When the aqueous [Ag(C2H3O2)(H2O)2] complex (distorted T-shaped, singlet, ligand bound by 1 carboxyl O; ligand, in any protonation state: acetate) is calculated with ωB97M-V/SMD//B3LYP-D4 with no outer waters, the Ag–O(carboxy) WBI is 0.22, the min. Ag–O(aqua) Wiberg bond order (WBO) is 0.06 and the maximum Ag–OH₂ Wiberg bond index is 0.15.